Computed values

Crystal; Symmetry; Case; Functional; Remark; Result
InSb5Te9; Cm; point defect Br(Te) (site 4 of 9), doped with 5.56% bromine; rVV10; -; density of states within about 0.4 eV of the Fermi level 0.234 states/eV per atom
Mg5Y; R32; neutral C interstitial, 24-atom cell; optB88-vdW; -; density of states within about 0.4 eV of the Fermi level 0.591 states/eV per atom
W5Mo7; P2/m; -; DFT (LDA); -; density of states within about 0.4 eV of the Fermi level 0.596 states/eV per atom
KV3Sb5; P6/mmm; neutral Sb vacancy (3-fold site), 27-atom cell; LAK; -; density of states within about 0.4 eV of the Fermi level 0.371 states/eV per atom
Ni4AgIn; F-43m; point defect Au(Ag), site fraction 1/4; AM05; "not the ground state; doubtful"; density of states within about 0.4 eV of the Fermi level 1.090 states/eV per atom
Cs2IrCl4I2; I4/mmm; -; SCAN+rVV10; -; "density of states within about 0.4 eV of the Fermi level 0.648 states/eV per atom; spin polarisation near the Fermi level -34.15 %; largest spin moment on one atom 0.540 μB"
RuNiCu; P3m1; Ir substituting for Ru, 1 in 9; DFT (r2SCAN); -; density of states within about 0.4 eV of the Fermi level 1.130 states/eV per atom
Y2Pd2In; P4/mbm; -; optPBE-vdW; -; density of states within about 0.4 eV of the Fermi level 0.612 states/eV per atom
Pt7Ag; Fm-3m; neutral point defect Vac(Pt) (next to 2 Ag and 10 Pt), 32-site supercell; TM; -; density of states within about 0.4 eV of the Fermi level 1.200 states/eV per atom
Y4RhNi3; Pmm2; -; DFT (r2SCAN); -; density of states within about 0.4 eV of the Fermi level 0.675 states/eV per atom
Ti2NiB2; P4/mbm; -; BEEF-vdW; -; density of states within about 0.4 eV of the Fermi level 0.622 states/eV per atom
Ti2In2P; R-3m; -; DFT (r2SCAN); -; density of states within about 0.4 eV of the Fermi level 0.648 states/eV per atom